{"compound": "In-Zn-O in the amorphous phase (In:Zn at. ratio 1:5)", "system": "O atom (bonded to 4 Zn; 2.49 Å from the defect) at interstitial H (charge -1; as H on metal; nearest metals Zn at 1.6 Å, Zn at 1.9 Å, Zn at 2.4 Å, Zn at 2.4 Å and Zn at 2.9 Å)", "method": "r2SCAN", "remark": "not checked against measurements; a learned potential made the glass; usually not the lowest form at this charge; without the cell's charged background, about 0.2 eV higher per unit of positive charge; with the core hole its sign may differ", "O 1s XPS binding energy shift (initial-state approximation) referenced to the mean of all O sites in the defect-free film [eV]": -0.57, "initial-state chemical shift of the O 1s XPS binding energy from the same atom's defect-free value [eV]": -0.01}